Calculations on HfO2:Sc with a 3-fold VO beside the dopant (Δμ(O) = −1 eV) with VASP (PBEsol, Makov-Payne) yield a thermal depth of the first trapped electron of 1.11 eV, a first-electron relaxation energy of 1.04 eV and a binding energy Eb of 0.920 eV.